First-principles data

Interstitial O in 4H-SiC [P63mc] (4H polytype, charge -1, spin 1/2, about Cs symmetry, nucleus: C with 4 Si at 1.89 to 1.90 Å, 3.52 Å from the atom with the most spin, mean of 2 alike) was studied in DD-PBE0 on HSE06 geometries (remark: this charge is never the stable one; probably depends on the cell's size), where its isotropic ¹³C hyperfine coupling constant equals 42.0 MHz, its dipolar part of the ¹³C hyperfine interaction, (A∥ − A_iso)/2 equals 0.12 MHz and its site spin magnetisation (Voronoi-cell integration) equals 0.008 electrons.